Computed values

At the DFT (PBEsol) level, the band of the symmetric C-H stretch of CH3 bonded to Si (3 modes per cell) at the reacting site after the step O-H* + SiMe3(NMe2) → O-SiMe3* + HNMe2 on alpha-cristobalite SiO₂ (101) surface carrying 4.9 × 10¹⁴ single silanols/cm² (slab model with a cell area of 1.6 nm²) (remark: such values missed their lab check in r2SCAN+rVV10; the product may have lower forms) shows a harmonic wavenumber (intensity-weighted mean) of 2933 cm-1. According to rev-vdW-DF2, the band of the antisymmetric W-F stretch of F bonded to W (one mode per cell) at the reacting site after the step WF5* → WF4* + F* (earlier: WF6 dissociates at its bond to F) on bare Ru(0001) surface (slab model with a cell area of 1.0 nm²) (remark: such values missed their lab check in r2SCAN+rVV10; the product may have lower forms) has a harmonic wavenumber of 648 cm-1. According to HSE06-D3(BJ), the band of the symmetric Mo-F stretch of F bonded to Mo (mixed with the Al-O stretch of O bonded to three Al and Mo; one mode per cell) at the reacting site after the step MoF6 → MoF5* + F* on bare α-Al2O3(0001) (1.4 nm² cell) (remark: such values missed their lab check in r2SCAN+rVV10; the product may have lower forms; less sure, as it couples to atoms that were held) has a harmonic wavenumber of 719 cm-1. At the HSE06 at r2SCAN's lattice level, B on Ga's site next to a vacancy of Ga in wurtzite GaN (P63mc) (charge 0, C1 symmetry, local vibrational mode: the 3rd highest of 6, in a phonon gap) (remark: its lab check passed, but had no case like this; the ground state's spin is unsure) shows a harmonic wavenumber of 490 cm-1.